At the PBEsol+DMFT level, CaTi2O4 (Cmcm) shows a largest persistent d-electron local moment in the paramagnet of 0.217 Bohr magnetons and a largest instantaneous d-shell magnetic moment of 1.335 Bohr magnetons. According to HSE06, the (110) facet of titanium nickel nitride (Ti6Ni2N) (C2/m, no. 12) (slab thickness = 11.4 Å) (remark: doubtful: it includes the strain energy of another functional's geometry) has a surface energy γ of 2.40 J m⁻².